Computed values

Formula  Case  Method  Remark  Result
amorphous MgSiO3  reaction Si-O + HCl → Si-Cl + H-O of one molecule with one Si-O bond, mean over 3 typical bonds  PBE0-D3(BJ) on r2SCAN+rVV10 geometries  the same calculation in r2SCAN+rVV10 missed its lab check on reaction energies; a learned potential made the glass; the search is unsure in glasses with a metal; many such bonds gave no path  reaction energy relative to the gas-phase molecule and the pristine glass (negative = exothermic) 1.02 eV
the reaction Al(MeCp)I* → AlI* + (MeCp)* on Al-terminated D023-ZrAl3(110)  -  RPBE//rev-vdW-DF2  this method puts whole depositions too far uphill  ΔE_rxn (species adsorbed separately) 0.04 eV
W(110) with 0.9 F/nm² on the terrace  etch step *WOF2 + *F → WOF3(g) (the W is an adatom, and takes F from the terrace), 1.13 nm² supercell  r2SCAN+rVV10  not checked against measurements  reaction energy with the products still adsorbed 0.37 eV; reaction energy to the most stable adsorbed product state found -0.11 eV
dissociation of adsorbed SiFI into SiI* and F* on Si-terminated Mo5Si3(110)  -  RPBE//rev-vdW-DF2  not checked against measurements  ΔE_rxn (species adsorbed separately) 0.25 eV
dissociation of adsorbed CNH2 into CNH* and H* on Al-terminated NiAl(100)  -  r2SCAN+rVV10//rev-vdW-DF2  not checked against measurements  ΔE_rxn (species adsorbed separately) -0.98 eV
the reaction HI* → H* + I* on Al/Sc-terminated Al3Sc(111) precovered with 6.0 I per nm²  1.16 nm² cell  rev-vdW-DF2  not checked against measurements  ΔE_rxn (species adsorbed separately) -1.23 eV
fluorine-passivated wurtzite ZnO(10-10) with 11.9 fluorine atoms per nm²  ligand transfer F* + SiHCl3 → Cl* + SiHFCl2, which hands Cl to a top Zn atom (originally bonded to 4 F and 1 O), 1.34 nm² supercell  rev-vdW-DF2//r2SCAN+rVV10  not checked against measurements; the ligand ends on another atom; the surface is metastable, as it has a lower form  energy of the separated products relative to the most strongly bound state found 0.37 eV
surface dissociation step CH(ad) → C(ad) + H(ad) on CoAl(110), Al/Co termination  -  RPBE//rev-vdW-DF2  not checked against measurements  ΔE_rxn (species adsorbed separately) 0.11 eV
the reaction CH3O* → CH3* + O* on Mo/Si-terminated tetragonal MoSi2(110)  -  optB88-vdW//rev-vdW-DF2  not checked against measurements  ΔE_rxn (species adsorbed separately) -0.78 eV
bare InP(110)  etch step (*Br)(*P)InBr2 → the surface without it + InBr3(g) (InBr3 leaving; once the site has reacted with 3 Br2), 1.47 nm² cell  RPBE//r2SCAN+rVV10  not checked against measurements  energy change of reaction through to fully separated products 0.38 eV; energy of the desorbed gaseous product relative to its adsorbed state 0.70 eV
a-SiOCN (11 at.% H, Si40O40N18C10H14 supercell)  reaction Si-C + CH3OH → Si-OCH3 + H-C of one molecule with one Si-C bond, local geometry of one 1.91 Å bond selected for an energetically low transition state: target Si linked to 1 O and 3 C, outgoing C to 4 Si with back bonds at 106°, 107° and 122° to the reacting bond  r2SCAN on r2SCAN+rVV10 geometries  the same calculation in r2SCAN+rVV10 missed its lab check on reaction energies; the glass is a bond-switching model  reaction energy relative to the gas-phase molecule and the pristine glass (negative = exothermic) 0.48 eV
bare Ge(100), with buckled dimers (p(2×2))  reaction SiH3* → SiH2* + H* (further dissociation; following SiH3(NiPr2) → SiH3* + NiPr2*; the grafted Si is bonded to one Ge of the surface), 1.28 nm² supercell  rev-vdW-DF2//r2SCAN+rVV10  not checked against measurements  ΔE_rxn, product at the best site found -0.01 eV